r²SCAN with a full core hole predicts that an O atom (neighbours Ga at 1.88 Å (which has 4 O), Ga at 1.90 Å (4 O), Ga at 1.92 Å (5 O)) in amorphous gallium zinc oxide with an atomic Ga:Zn ratio of 2:1 (defect-free, quenched sample 6, 1 eV broadening, energy scale calibrated to ZnO's measured peak) (remark: such values missed their lab check; a learned potential made the glass) has an O K-edge XANES onset energy at σ = 0.25 Mb of 532.98 eV, an E_centroid (O K-edge XAS, 528–548 eV) of 538.71 eV, an O K-edge XAS peak position (1st of 2 peaks) of 534.7 eV and an energy of the 2nd of 2 peaks in the O K-edge XANES of 539.1 eV.
r²SCAN gives Sb impurity in Re in No. 194 (remark: this method missed its lab check on differences between solutes) an equilibrium activation energy for diffusion by the vacancy mechanism, relative to its most stable site of 4.69 eV.
DD-PBE0 on HSE06 geometries predicts that a complex of Sr replacing Hf and W replacing Hf in m-HfO2 (charge -2, spin 1, about C1 symmetry, nucleus: Hf with 7 O at 2.06 to 2.26 Å, 3.4 Å from the atom with the most spin) (remark: hardly checked against measurements for such a metal; the isotropic part lacks core polarization) has a Hf-177 isotropic HFCC of 6.47 MHz and an axial part (A∥ − A_iso)/2 of the ¹⁷⁷Hf hyperfine tensor of -0.20 MHz.
LAK on r²SCAN geometries gives an O atom (bonded to 2 In and 2 Zn; 3.02 Å from the defect) at interstitial H (charge +1; as a hydroxyl; nearest metals Zn at 2.4 Å, Zn at 2.5 Å, In at 2.6 Å, Zn at 2.6 Å and Zn at 3.0 Å) in amorphous indium zinc oxide with an atomic In:Zn ratio of 2:1 (remark: such values missed their lab check; a learned potential made the glass) a ¹⁷O C_Q of -2.02 MHz.
GGA-PBEsol gives a substrate-free layer, 1.19 nm thick, parallel to the (0001) plane of Co in No. 194 (6 atomic layers, with 9.6 O atoms/nm² adsorbed in an ordered layer on the top face) a density of states at the Fermi energy per conductor atom of 0.952 states/(eV atom).
HISS gives an S vacancy with added F near the interface of amorphous SiO2 on monolayer MoS2 (1.5 Å into the monolayer MoS2 from interface 1) (remark: one site in one model; not checked against measurements) a binding energy of F relative to a free F atom (positive if bound), charge state +1 before and after binding of 5.42 eV, a binding energy of F relative to a free F atom (positive if bound), charge state 0 before and after binding of 4.44 eV, a binding energy relative to a free F atom, positive if bound, Fermi level at the valence-band top of 1L MoS2 of 5.37 eV and an energy released on binding a free F atom, Fermi level at the middle of the monolayer MoS2 band gap of 4.44 eV.
r²SCAN ΔSCF gives a W atom (bonded to 1 H at 1.85 Å and 10 W at 2.70 to 3.24 Å; bonded to the added H; 3.1 Å into the electrode from the electrode's outer plane that the polarization points towards) at interstitial H (3.0 Å into the electrode from the electrode's outer plane that the polarization points towards) in a stack of orthorhombic Hf0.5Zr0.5O2 MIM structure with W(001) electrodes (remark: atoms' shifts narrowly missed their lab check; one small model of the interface) a W 4f chemical shift relative to the same atom in the absence of the defect of 0.07 eV.
DD-PBE0 on HSE06 geometries gives a complex of Ga replacing Si and Ga replacing Si in low quartz (SiO2) (charge -1, spin 1/2, about C1 symmetry, nucleus: Si with 4 O at 1.59 to 1.62 Å, 3.99 Å from the atom with the most spin) (remark: the isotropic part lacks core polarization) an isotropic part of the ²⁹Si hyperfine tensor of 0.30 MHz and a ²⁹Si dipolar hyperfine coupling T (A∥ = a_iso + 2T) of -0.24 MHz.
r²SCAN-D4/SMD//B3LYP-D4 gives aqueous-phase scission of the zirconium–oxygen bond in Zr(OH)3-OZr(OH)3 (a molecular model for ZrO2) by the F⁻ ion (3 further explicit waters, etchant at 1 mol/L, a path on which the metal first binds the new group) (remark: this method missed its lab check; the change with temperature is unreliable; the metal has fewer neighbors than in many solids, so may react far more easily than its film; the metal may hold too few waters; ωB97M-V's barriers on metals are below measured ones; forms with a further bridge, which can be much lower, were left out) a log10 of the per-bond transition state theory rate in s⁻¹ at 80 °C in 1 M etchant of 5.8.
GGA-PBEsol gives a single Pd adatom on the bare wurtzite ZnO(10-10) surface (remark: the same calculation in r2SCAN+rVV10 missed its lab check on barriers) an E_d (hopping, easiest direction) of 0.310 eV and a ΔE_hop, second easiest direction of 0.578 eV.
HISS predicts that O vacancy with added F near the amorphous HfO2/amorphous SiO2 interface (1.5 Å into the amorphous SiO2 from interface 1) (remark: one site in one model; not checked against measurements) has a binding energy of F relative to a free F atom (positive if bound), charge state +1 before and after binding of 6.96 eV, a binding energy of F relative to a free F atom (positive if bound), charge state 0 before and after binding of 5.04 eV, a fluorine binding energy (positive when bound, relative to the free atom) for E_F at the top of the valence band of amorphous HfO2 of 2.50 eV, an E_bind of F (isolated-atom reference, positive = stable against loss of the atom), E_F at mid-gap of amorphous HfO2 of 5.67 eV and an E_bind of F (isolated-atom reference, positive = stable against loss of the atom), E_F at the amorphous HfO2 CBM of 6.01 eV.
HSE06 on r²SCAN geometries gives an O atom (bonded to 2 In and 2 Zn; 3.43 Å from the defect) at an O vacancy (charge +2; the missing O was bonded to 1 In, 2 Ga and 1 Zn; nearest metals Zn at 2.4 Å, Ga at 2.5 Å, In at 2.8 Å, Ga at 2.9 Å and Ga at 3.5 Å) in amorphous In-Ga-Zn oxide (In:Ga:Zn = 3:2:1) (remark: such values missed their lab check; a learned potential made the glass; the sign means little, as η is near 1) a ¹⁷O C_Q of 3.19 MHz.
LAK on r²SCAN geometries predicts that an O atom (bonded to 3 In; 3.11 Å from the defect) at an O vacancy holding two H (charge 0; as two H on metals; the missing O was bonded to 2 In and 1 Zn; nearest metals Zn at 1.9 Å, In at 2.2 Å, In at 2.4 Å, Zn at 3.2 Å and In at 3.4 Å) in amorphous indium zinc oxide with an atomic In:Zn ratio of 5:1 (remark: such values missed their lab check; a learned potential made the glass; the structure isn't a minimum in HSE06) has a ¹⁷O C_Q of 3.76 MHz.
DD-r²SCAN gives a complex of F at an interstitial site and H at an interstitial site in wurtzite GaN (net spin 0 μB at charge +2 and 1 μB at charge +1) (remark: the same atoms are lower as another defect; it has rearranged away from the named sites; one vibration describes it poorly; such values missed their lab check) an effective phonon energy at charge +2, +2/+1 configuration coordinate of 47 meV and an effective phonon energy at charge +1, +2/+1 configuration coordinate of 33 meV.
TASK gives an N vacancy with added 2 H near the interface of SiO2 on the polar faces of GaN (1.3 Å into the GaN from interface 1, the Ga face, (0001), of GaN against SiO2) (remark: one site in one model; a metastable level in HSE06; the passivant doesn't stay bonded at the defect; the defect moves or rebonds away from this site; includes a wider rearrangement of the stack; its depth differs with its charge; the same calculation in HSE06 missed its lab check) an ε(+5/+4) − E_VBM, GaN of 0.88 eV, an ε(+4/+3) − E_VBM, GaN of 1.21 eV, an ε(+3/+2) − E_VBM, GaN of 1.19 eV and an ε(+2/+1) − E_VBM, GaN of 0.16 eV.
ωB97M-V/SMD//B3LYP-D4 predicts that the second transition state in the aqueous cleavage of the Si-N bond of Si(NH2)(OH)2-NHSiH3 (a silicon nitride cluster model) by HF with HCl (3 further explicit waters, etchant at 1 mol/L, its parts already together, associative path; at this point: H transfer) has a WBI(Si–N_leaving) of 0.61, an IAO charge on the central Si atom of 1.87 e and a net atomic charge of the leaving N from IAO population analysis of -1.08 e.